Computed values

r2SCAN meta-GGA gives the (010) surface of Cd5S2Se2Te in Cm (4.3 Å film) a surface formation energy of 0.30 J m⁻².
HLE17 predicts that Ba2PtAl2 in No. 166 has a density of states within about 0.2 eV of the Fermi energy of 1.143 states/eV per atom.
r2SCAN+D3(BJ) predicts that a H-for-O substitution (site 3 of 3) in Ta2O5 in No. 65 (with 5% hydrogen) has a calculated largest gap near E_F of 2.878 eV and a calculated energy gap between occupied and unoccupied states of 0.000 eV. Experimentally, undoped Ta2O5 (phase not stated) has a band gap of 4.0 eV (approximate).
PET-OMat-S (machine-learned potential) predicts that TiNb2Mo4Ag in No. 12 has a V/N of 16.6 Å³ per atom.